[HSE] monoclinic InGaZnO4 (indium gallium zinc oxide) (P2/m), lithium-on-zinc substitution paired with a silicon-on-gallium substitution (LiZn–SiGa), Ga and Zn ordered in rows, charge +1, spin 1/2, about C1 symmetry, nucleus: O with 1 Ga at 1.92 Å, 1 Li at 2.02 Å and 1 Zn at 2.03 Å, with the most spin: integrated p spin density inside the atomic PAW sphere = 0.683 electrons